First-principles data

In7GaSe5S3 [P3m1], neutral S vacancy (site 3 of 3), 48-atom cell, from the pure elements / LDA (remark: doubtful: it includes the strain energy of another functional's geometry) / defect formation enthalpy ΔHf 2.73 eV
Li₆P₂Te₃Se₅ [No. 1] / r²SCAN / static dielectric constant ε0 7.5
MgTe [Pmmn], (010) surface, 14.0 Å film / PET-OMat-S (machine-learned potential) / surface energy σ 0.22 J/m²
InSiTe₃ [No. 162] / r²SCAN / computed largest Eg near the Fermi energy 0.669 eV / computed gap between the highest occupied and lowest unoccupied levels 0.669 eV
ScAgV₂O₇ (scandium silver vanadium oxide) [No. 5], W_{V}, 1 in every 6 substituted / PBEsol+DMFT / largest local d moment surviving at long times in the paramagnet 0.933 Bohr magnetons / largest instantaneous d-shell magnetic moment 1.595 Bohr magnetons
Zr3Ru2NiGa3 [P-62m], (10-10) surface, 12.3 Å film / HSE06 (remark: doubtful: it includes the strain energy of another functional's geometry) / surface energy σ 2.18 J/m²
CuAsSe [Pnma], neutral Cu interstitial, 24-atom cell, from the pure elements / r²SCAN+SOC / defect formation enthalpy ΔHf 1.33 eV
Ba2Nb2O7 [C2/m], (110) surface, 6.2 Å film / MACE-MPA-0 (machine-learned potential) / surface energy σ 0.50 J/m²
Zr₂Ti₂CrN₅ (zirconium titanium chromium nitride) [No. 160], V_{N}× (next to 6 Ti), cell size N_atoms = 40 / r²SCAN+rVV10 / average DOS within approximately ±0.4 eV of the Fermi level 0.352 states/eV per atom / spin polarization P close to the Fermi level -5.99 % / net μ_spin per cell 9.021 Bohr magnetons / highest spin magnetic moment among all atomic sites 2.421 Bohr magnetons
TiV2Ir [F-43m], (110) surface, 8.5 Å film / r²SCAN / average DOS within approximately ±0.2 eV of the Fermi level 1.130 states/eV per atom
Sr₂Cu₃Se₂O₂ [No. 139], Seᵢ×, supercell size: 36 atoms, reference: pure elements / HSE06 (remark: doubtful: it includes the strain energy of another functional's geometry) / defect formation enthalpy ΔHf 2.41 eV
Nb₄Co₄Ga₂SbAs [No. 82] / r²SCAN / V/N 15.8 Å³/atom